Calculated properties

Q: What does HSE06+BSE give for Ca2GeO4 in Pbam?
A: The index of refraction n at a wavelength of 589 nm accounting for electron-hole attraction is 1.977.

Q: What does PET-OMAD-S (machine-learned potential) give for W4AuSnC2 in P-6m2 (remark: doubtful: the cell is unstable against strain in DFT)?
A: The elastic tensor component C11 is 290.7 GPa, the elastic tensor component C12 is 154.9 GPa, the elastic tensor component C13 is 175.4 GPa, the elastic tensor component C33 is 308.0 GPa and the elastic tensor component C44 is -0.25 GPa.

Q: What does HSE06 hybrid DFT give for TaRhAuMn in I4̄m2?
A: The formation enthalpy is -0.3 eV atom⁻¹.

Task: estimate the r2SCAN meta-GGA result for Li₂CaOTe in P4/mmm.
Answer: electron effective mass 0.33 mₑ

Q: What does r2SCAN0 give for FeTaO₄ (iron orthotantalate) in I4̄m2 (-2.4% biaxial strain in the (001) plane)?
A: The calculated E_gap is 4.6 eV.

Task: estimate the r2SCAN+SOC result for Ta₂Ru₃Al in Cmmm.
Answer: atomic volume 15 Å³/atom

Q: What does WC give for Na₂Pt₂P₂S₇O in Cm (remark: doubtful: the cell and its end members may not have kept one structure)?
A: The mixing enthalpy with respect to I4/mcm NaPtPS₄ and I4/mcm NaPtPO₄ is 12.78 meV/atom.

Task: estimate the HISS result for Na2In2OSe3 in C2.
Answer: calculated E_gap 2.7 eV

Task: estimate the GGA-PBEsol result for ordered LiGaSe₀.₅S₁.₅ in C2.
Answer: εs 8

Q: What does r2SCAN meta-GGA give for MoPt₃ in P4/mmm?
A: The Debye temperature from elastic constants is 326.8 K.

Task: estimate the HSE12s result for SrHg₂Al₂ in I4/mmm.
Answer: N(E) within ~0.2 eV of EF 0.319 states/eV per atom

Task: estimate the GGA-PBEsol result for Na₂CdCl₄ in Cmmm (on the lattice of Na2CdBr4).
Answer: lowest Γ-point phonon frequency excluding acoustic modes (imaginary reported as negative) 49.19 cm^-1, mean electronic dielectric constant ε∞ 2.563 and static refractive index n(0) averaged over directions 1.601

Q: What does B3PW91 give for LuSc₃N₄ in P6̄m2?
A: The calculated E_gap is 1.8 eV.

Task: estimate the HSE12s result for V₃CN₂ in Immm.
Answer: N(E) within ~0.2 eV of EF 0.553 states/eV per atom

Task: estimate the RPA@PBEsol result for ZnCo₂Ga in Fm3̄m (remark: doubtful: it includes the strain energy of another functional's geometry).
Answer: formation enthalpy -0.1 eV atom⁻¹

Q: What does r2SCAN meta-GGA give for BaRuF₆ in R3̄m (remark: without LO-TO splitting)?
A: The highest phonon wavenumber at q = 0 (without LO–TO splitting) is 614 cm^-1.

Q: What does SevenNet-0 (machine-learned potential) give for ordered Hf₀.₅Zr₀.₂₅Ti₀.₂₅N in Pmm2?
A: The atomic volume is 11 Å³/atom.

Q: What does PET-OMAD-S (machine-learned potential) give for GeSbAs₂ in Cm?
A: The lowest Γ-point phonon frequency excluding acoustic modes (imaginary reported as negative) is 81.47 cm^-1.

Task: estimate the Stillinger-Weber (force field) result for ordered Hg₀.₄Zn₀.₆Se₀.₈Te₀.₂ in R3m (at 2 GPa) (remark: without LO-TO splitting).
Answer: highest phonon wavenumber at q = 0 (without LO–TO splitting) 327 cm^-1

Q: What does PBEsol+D3 give for AlN in Fm-3m (-1% biaxial strain in the (110) plane)?
A: The E(ε) − E(0) is 3.671 meV/atom and the average in-plane stress (tensile positive) is -7.338 GPa.

Task: estimate the Stillinger-Weber (force field) result for HgZn3SeTe3 in Pmm2 (+1.12% shear strain between [100] and [010]) (remark: without LO-TO splitting).
Answer: highest phonon wavenumber at q = 0 (without LO–TO splitting) 305 cm^-1

Task: estimate the HSE06 hybrid DFT result for ordered CdI₁.₅Cl₁.₅ in C2.
Answer: bulk elastic modulus 3 GPa

Q: What does GGA-PBEsol give for CaRuO₄ in I4₁/a (+1% biaxial strain in the (001) plane, other dimensions held)?
A: The largest local spin magnetic moment μ_spin is 0.796 μ_B, the E(ε) − E(0) is 1.608 meV/atom and the average in-plane stress (tensile positive) is 1.975 GPa.

Q: What does HSE06 hybrid DFT give for tetragonal diplatinum silicide (+1.2% biaxial strain in the (100) plane)?
A: The calculated E_gap is 0.0 eV.